| Compound | Space group | Case | Theory | Remark | Result | observed |
|---|---|---|---|---|---|---|
| chromium tin oxide (Cr₃SnO₈) | C2/m, no. 12 | - | MACE-MPA-0 (machine-learned potential) | - | bulk modulus 175 GPa | - |
| BaTiO₂S | P4/mmm, no. 123 | under an applied pressure of 7.5 GPa | HSE06 | - | calculated smallest direct gap 1.656 eV | - |
| thulium cobalt arsenide (Tm₅Co₂As) | Amm2, no. 38 | - | PBE | - | formation energy -0.4 eV/atom | - |
| InGaAl2N4 | I-4 | -2.4% uniaxial strain along [100] | PET-MAD-S 1.6 (machine-learned potential) | - | energy relative to the unstrained cell 3.502 meV/atom; uniaxial stress, positive in tension -3.780 GPa | - |
| molybdenum niobium nitride (Mo₃NbN₄) | Pm3̄m, no. 221 | - | WC | - | volume 10 Å³/atom | - |
| Ti₄C₃N | Pm3̄m, no. 221 | -0.8% biaxial strain parallel to (001) | GFN1-xTB (tight binding) | - | volume 10 Å³/atom | - |
| hafnium tin oxide (Hf₃SnO₈) | Cmmm, no. 65 | - | MACE-MPA-0 (machine-learned potential) | - | formation energy -3.1 eV/atom | - |
| vanadium tantalum niobium carbide (V₃TaNb₂C₆) | P6̄, no. 174 | shear strain of +1.2% between the [112̄0] and [11̄00] directions | r²SCAN | - | density of states within about 0.4 eV of the Fermi level 0.463 states/eV per atom | - |
| Ru3HgC | Pm-3m | - | LDA (VWN) | - | magnetic moment 0.0 μB/atom | - |
| hafnium zirconium titanium nitride (HfZrTiN₃) | C2/c, no. 15 | - | MACE-MPA-0 (machine-learned potential) | - | formation energy -1.8 eV/atom | - |
| cadmium lead sulfide (CdPbS₂) | Pmmn, no. 59 | - | PBEsol | - | formation energy -0.5 eV/atom | - |
| SnGeSi2O8 | P1 | +0.75% uniaxial strain along [001] | r²SCAN | - | volume 18 Å³/atom | - |
| beta-AuCd | - | +0.8% biaxial strain parallel to (001) | LDA+SOC | - | density of states within about 0.2 eV of the Fermi level 0.241 states/eV per atom; mean Fermi velocity 14.82 10⁵ m/s | - |
| SnSi₂O₆ | C2, no. 5 | under uniaxial strain of +2% in the [001] direction, other dimensions fixed | HSE06@PBE | - | calculated band gap 5.2 eV | - |
| intermetallic RhCuAl₄ | I422, no. 97 | -1% [110] uniaxial strain | AM05 | - | volume 15 Å³/atom | - |
| Ga5Sb4As | R3m | - | PBEsol | - | formation energy -0.1 eV/atom | - |
| ordered In₀.₅Ga₀.₅AlO₃ | R3, no. 146 | - | SevenNet-l3i5 (machine-learned potential) | - | shear modulus (Hill average) 91.90 GPa; Young's modulus (Hill average) 238.4 GPa; elastic constant C11 355.8 GPa; elastic constant C12 161.9 GPa; elastic constant C13 106.7 GPa; elastic constant C33 315.1 GPa | - |
| ordered Sc₀.₆In₀.₄N | R3̄m, no. 166 | - | PBE | - | lowest optical phonon at the zone centre (negative if imaginary) 79.57 cm⁻¹; mean electronic relative permittivity 9.405; long-wavelength refractive index (mean over directions) 3.067 | - |
| cubic zirconia | Fm3̄m, no. 225 | - | r²SCAN | doubtful: it includes the strain energy of another functional's geometry | energy relative to the C2/m structure -34.71 meV/atom | - |
| antiperovskite Ca₃SnO | Pm3̄m, no. 221 | -1.5% biaxial strain parallel to (001) | optB86b-vdW | - | lowest optical phonon at the zone centre (negative if imaginary) 112.8 cm⁻¹ | - |
| ordered Mg₀.₇₅Zn₀.₂₅O | R3̄m, no. 166 | - | optB88-vdW | - | volume 10 Å³/atom | - |
| lanthanum aluminum carbide (La₃AlC) | Pm3̄m, no. 221 | - | PBEsol | - | Poisson's ratio (Hill average) 0.249; longitudinal speed of sound in a polycrystal 4.440 km/s; transverse speed of sound in a polycrystal 2.567 km/s; elastic Debye temperature 281.1 K | - |
| hafnium tin oxide (HfSn₃O₈) | P2/m, no. 10 | +2.4% (001) biaxial strain, out-of-plane dimension fixed | PBEsol | - | hole mass (harmonic mean over directions) 1.623 m_e; energy relative to the unstrained cell 19.01 meV/atom; mean in-plane stress, positive in tension 10.25 GPa | - |
| ordered In₀.₅Ga₀.₅N | P3m1, no. 156 | -1.2% [0001] uniaxial strain | PET-OMAD-S+D3(BJ) (machine-learned potential) | - | energy relative to the unstrained cell 1.516 meV/atom; uniaxial stress, positive in tension -3.075 GPa | - |
| NaAsSeTe | P3m1 | - | PBEsol | - | volume 33 Å³/atom | - |
| BePr₃PSe₄ | P4̄3m, no. 215 | under an applied pressure of 2 GPa | PBEsol | - | volume 26 Å³/atom | - |
| alpha-silicon nitride | - | +3% biaxial strain parallel to (0001) | PBE | doubtful | hole mass (harmonic mean over directions) 1.281 m_e; energy relative to the unstrained cell 27.23 meV/atom | - |
| AlPS₂Te₂ | C2, no. 5 | - | HSE06@PBE | - | calculated band gap 1.2 eV | - |
| intermetallic Fe₂Pt₃Ni₃ | Cmmm, no. 65 | - | MACE-MPA-0 (machine-learned potential) | - | shear modulus (Hill average) 94.70 GPa; Young's modulus (Hill average) 247.8 GPa | - |
| CsCl-type cesium hydride | Pm3̄m, no. 221 | shear strain of +2.25% between the [110] and [001] directions | revPBE | - | hole mass (harmonic mean over directions) 0.538 m_e | - |
| anatase (titanium dioxide) | - | +1.5% biaxial strain parallel to (001) | r2SCAN0 | - | calculated band gap 4.6 eV | unstrained TiO2 (anatase, I41/amd): band gap 3.2 eV (bulk value) |
| lithium nickel hydride (Li₂NiH₄) | I4/mmm, no. 139 | - | MACE-MPA-0+D3(BJ) (machine-learned potential) | - | volume 8 Å³/atom | - |